First-principles data

| Compound | System | Functional | Remark | Result |
|---|---|---|---|---|
| gaseous GaFCl2 | - | HSE06-D3(BJ)//r2SCAN+rVV10 | only r2SCAN+rVV10 has a lab check's verdict | dimer formation energy from two monomers per dimer, negative if bound -1.59 eV |
| oxygen vacancy (V_O) close to the interface between amorphous HfO2 and amorphous InGa3Zn2O8 | 5.5 Å into the amorphous HfO2 from interface 2, total charge +2, reaction: H in the O vacancy + H on a nearby anion → the vacancy + H2 | r2SCAN + harmonic transition-state theory | one path at one site in one model; only H's modes are counted; no tunnelling; not checked against measurements | H/D KIE for the forward step at 125 °C 2.2; H/D KIE for the forward step at 400 °C 1.7 |